Computed values

Crystal, Space group, System, Theory, Remark, Result
C6Cl2N4S2, P21/c, -, r2SCAN+D3(BJ), -, theoretical minimum vertical band gap 1.306 eV
Bi3SbO2S4, "Cm, monoclinic", at a pressure of 6 GPa, DFT-LDA, -, theoretical energy gap 0.82 eV
CoNi3GeSi3, R3, -, DFT (PBEsol), -, V/N 11.3 Å³/atom
alpha-O, -, "(100) biaxial strain, ε = -4.5%", rVV10, doubtful, direction-averaged hole mass m_h (harmonic mean) 4.270 mₑ
MgPtPd2, P4/mmm, -, PBEsol+DMFT, -, maximum long-time d-shell magnetic moment in the paramagnetic phase 0.043 μ_B; largest instantaneous d-electron local moment 0.614 μ_B; quasiparticle mass enhancement 1/Z 1.037
FeRu3Al12, "Amm2, orthorhombic", "-2.25% biaxial strain in (001), no Poisson relaxation", SG4, -, E_strain 15.70 meV/atom; average in-plane stress (tensile positive) -6.957 GPa
ZrTi2MoN4, R3m, -1.5% biaxial strain in the (0001) plane, PET-MAD-S 1.6 (machine-learned potential), -, V/N 10.1 Å³/atom
Ti4V5, "I4/mmm, tetragonal", -, PET-OMat-S (machine-learned potential), -, C11 162.3 GPa; C12 107.6 GPa; C13 105.2 GPa; C33 177.6 GPa; C44 8.16 GPa